{"formula": "InRhY", "sg": "P-62m", "case": "DFT-r2SCAN optimised crystal structure", "xc": "r2SCAN", "ballistic conductance per unit area across the (0001) plane [×10¹⁵ S/m²]": 0.485, "ballistic conductance per unit area across the (10-10) plane [×10¹⁵ S/m²]": 0.318, "ballistic conductance per unit area across the (11-20) plane [×10¹⁵ S/m²]": 0.322, "ballistic conductance per unit area across the (10-11) plane [×10¹⁵ S/m²]": 0.483}
{"formula": "surface monovacancy on fcc Cu(331)", "case": "unreconstructed surface", "xc": "PBEsol + transition-state theory with r2SCAN vibrations", "remark": "the same calculation in r2SCAN missed its lab check on pure metals' adatoms", "log10 of the surface-defect hopping diffusivity in cm²/s at 300 °C, transverse to [-110]": -11.4, "log10 of the surface diffusivity δD_s perpendicular to [-110] in cm³/s at 100 °C": -29.9, "log10 of the surface diffusivity δD_s perpendicular to [-110] in cm³/s at 300 °C": -22.1, "log10 of the surface diffusivity δD_s perpendicular to [-110] in cm³/s at 400 °C": -19.9}
{"formula": "low-density amorphous structure of InGaZnO4 at 5.24 grams per cubic centimetre", "case": "O atom (neighbours Ga at 1.85 Å (which has 4 O), Zn at 1.94 Å (4 O), In at 2.15 Å (4 O); 2.47 Å from the defect) at an O vacancy (charge +2; the missing O was bonded to 1 In, 1 Ga and 1 Zn; nearest metals In at 2.3 Å, Zn at 2.4 Å, Ga at 2.8 Å, In at 3.1 Å and Ga at 3.4 Å)", "xc": "r2SCAN ΔSCF", "remark": "not checked against measurements; a learned potential made the glass; without the cell's charged background, about 0.2 eV higher per unit of positive charge", "O 1s binding energy relative to the average for oxygen in the defect-free film [eV]": 0.88}
{"formula": "tetragonal (P42/nmc) ZrO2 doped with Sn on 3.12% of the cation sites, plus uncompensated vacancies on 3.12% of the O sites", "case": "0 GPa, Zr31SnO62 quasirandom supercell, single configuration", "xc": "r2SCAN+rVV10", "remark": "not checked against measurements", "calculated Eg (counting any defect levels) [eV]": 1.8}
{"formula": "gas-phase dissociative ionization e⁻ + Ru(PhEt)(cod) → Ru(cod) + PhEt⁺ + 2 e⁻", "case": "PhEt: ethylbenzene, cod: 1,5-cyclooctadiene", "xc": "PBE0-D3(BJ)//ωB97X-D3(BJ)", "remark": "not checked against measurements", "thermochemical threshold at 0 K [eV]": 11.01}
{"formula": "the aqueous cleavage of the Si-H bond of Si(SiH3)F2-H (a cluster model of silicon) by OH⁻", "case": "3 further explicit waters, etchant at 1 mol/L, an alternative to the lowest path found, associative path", "xc": "ωB97M-V/C-PCM//B3LYP-D4", "remark": "this method missed its lab check; rough, as a constrained structure stands in for a saddle", "maximum Gibbs energy rise from the reactants or any minimum to a later transition state at 25 °C [kJ/mol]": 74.2}
{"formula": "MgO", "sg": "Fm-3m", "case": "P atom occupying an O lattice site, overall spin moment 1 μB when the defect charge is +2, 2 μB when it is +1", "xc": "HSE06", "remark": "one charge is never the lowest (negative U); a lower electronic state was found; one vibration describes it poorly; such values missed their lab check", "Huang–Rhys factor in charge state +2, starting from the geometry of charge state +1": 24, "ħΩ (charge +2, +2/+1 configuration coordinate) [meV]": 69, "Huang–Rhys factor in charge state +1, starting from the geometry of charge state +2": 83, "ħΩ (charge +1, +2/+1 configuration coordinate) [meV]": 37, "photoluminescence linewidth at 0 K for recombination of a conduction-band electron with the defect in charge state +2 [eV]": 0.68}
{"formula": "otherwise clean Si(001)-(2×1) with a Ge top layer", "case": "reaction In(CH3)2* → InCH3* + CH3* (decomposition of an adsorbed fragment; the group's CH3 moves to a surface Ge atom that is three or more bonds from its site, and its In atom bonds to a surface Ge atom that is two bonds from its site) at the two atoms of one dimer (Ge-In(CH3)2 and Ge-CH3), lateral cell area of 2.36 nm²", "xc": "rev-vdW-DF2//r2SCAN+rVV10", "remark": "not checked against measurements", "best-site reaction energy to the product, among the sites sampled [eV]": -0.56}